Li₄NbSnF₁₂ (C2/m, monoclinic); r²SCAN; E_form: -3.12 eV per atom
Y₂RhNiAl, slab model of the (100) surface, about 8 Å thick (on the ordered crystal's own axes), with Ga for the outermost Al; GGA-PBEsol; work function φ: 3.53 eV